Calculated properties

Compound	Case	Functional	Remark	Result
N on O's site near the interface of Al2O3 on GaN(0001)	1.1 Å into the amorphous Al2O3 from interface 2, the N face, (000-1), of GaN against Al2O3, at a site bonded to 3 Al	HSE06	one site in one model; this method missed its lab check	(+1/0) charge transition level above the VBM of GaN 0.62 eV; depth of the (+1/0) level below the GaN conduction band minimum 2.59 eV; (+1/0) charge transition level above the a-Al2O3 VBM 1.95 eV; E_CBM(a-Al2O3) − ε(+1/0) 3.49 eV; (0/-1) charge transition level above the VBM of GaN 1.92 eV; depth of the (0/-1) level below the GaN conduction band minimum 1.29 eV
H_i near the HfO2/GaN(0001) interface	N-face (000-1) GaN against HfO2, interface 2, 0.1 Å into the GaN, neighbours 1 N (charge +1) or 2 Hf (charge -1)	r2SCAN	one site in one model; one charge is only metastable; the H stays a proton, with its electrons on the stack's own atoms; the same calculation in HSE06 missed its lab check	(+1/0) charge transition level above the VBM of GaN 3.16 eV
an N vacancy near the interface of Si3N4 on the polar faces of GaN	1.4 Å into the GaN from interface 1, the Ga face, (0001), of GaN against Si3N4	HSE06	one site in one model; one charge is only metastable; the defect moves or rebonds away from this site; this method missed its lab check	(-1/-3) charge transition level above the VBM of GaN 3.93 eV
Ga vacancy near the interface of a SiO2 layer on a GaN(1-100) substrate	4.3 Å into the GaN from interface 2, site bonded to 4 N	TASK	one site in one model; the defect moves or rebonds away from this site; not converged with the cell's size; the same calculation in HSE06 missed its lab check	(+3/0) charge transition level above the VBM of GaN 0.44 eV
V_N + 2H defect close to the Al2SiO5/GaN(0001) interface	1.5 Å from the Al2SiO5/Ga-face GaN(0001) interface (interface 1), on the GaN side	HISS	one site in one model; a metastable level in HSE06; the passivant doesn't stay bonded at the defect; the defect moves or rebonds away from this site; includes a wider rearrangement of the stack; an unsure charge correction; the same calculation in HSE06 missed its lab check	(+5/+4) charge transition level above the VBM of GaN 2.39 eV
V_Ga near the interface of pseudomorphic Al0.5Ga0.5N on GaN(0001)	in GaN, 3.6 Å from interface 1 (GaN (0001), Ga face, against Al0.5Ga0.5N), 4 N neighbours	TASK	one site in one model; one charge is only metastable; the defect moves or rebonds away from this site; includes a wider rearrangement of the stack; the same calculation in HSE06 missed its lab check	(+4/+3) charge transition level above the VBM of GaN -0.40 eV
Al vacancy near the pseudomorphic Al0.25Ga0.75N/GaN(0001) interface	GaN (000-1) N-face against Al0.25Ga0.75N, interface 2, 3.5 Å into Al0.25Ga0.75N, site bonded to 4 N	r2SCAN	one site in one model; one charge is only metastable; the defect moves or rebonds away from this site; a broken-symmetry spin state; the same calculation in HSE06 missed its lab check	(+2/+1) charge transition level above the VBM of GaN -0.04 eV